monoclinic TlKGe2H6 (Pm, No. 6) by hybrid DFT (HSE06) → bulk modulus K 9 GPa
rhombohedral scandium oxide fluoride (R-3m, No. 166) by DFT (r2SCAN) → bulk modulus K 166 GPa
Sc3In5 (Cmmm) by hybrid DFT (HSE06) → bulk modulus K 68 GPa
tetragonal FeI4 (I-42m, No. 121) by r2SCAN+D3(BJ) → bulk modulus K 12 GPa
tetragonal InPt5Ge (P4/mmm, No. 123) by DFT-PBEsol → bulk modulus K 218 GPa
trigonal WLi2F6 (P312, No. 149) by MACE-MPA-0 (machine-learned potential) (remark: doubtful: it relaxed to a cell whose proportions differ from the given one's by over 8%) → bulk modulus K 29 GPa
orthorhombic Al2CoSeO8 (Cmmm, No. 65) by SevenNet-l3i5 (machine-learned potential) → bulk modulus K 151 GPa
Zn4SnTe5 (Imm2) by PET-OMat-S (machine-learned potential) → bulk modulus K 35 GPa
tetragonal ScCaSb2 (I4/mmm, No. 139) by DFT-PBEsol → bulk modulus K 40 GPa
PbZn2O3 (Immm) by HSEsol → bulk modulus K 148 GPa
Ti2BAs (Cmcm) by PET-OMAD-S (machine-learned potential) → bulk modulus K 124 GPa
orthorhombic Os3W (Pmmn, No. 59) by MACE-MPA-0 (machine-learned potential) → bulk modulus K 386 GPa